A15 V3Au [No. 223], (001)-plane biaxial strain: +1.2% / OFR2 / energy difference ΔE with respect to the unstrained lattice 4.821 meV per atom / average in-plane stress (tensile positive) 4.949 GPa